{"compound": "bixbyite indium oxide", "space_group": "Ia-3", "system": "Al_In-Si_In, charge +1, on the In site with 6 O at 2.18 Å and the In site with 6 O at 2.13 to 2.23 Å, atom: Al with 5 O at 1.84 to 1.96 Å, part of the defect", "method": "HSE06 ΔSCF on r2SCAN geometries", "remark": "such values missed their lab check, which had only other elements", "Al 2p core-level binding energy shift relative to substitutional Al on the In site in charge state 0 [eV]": 0.15}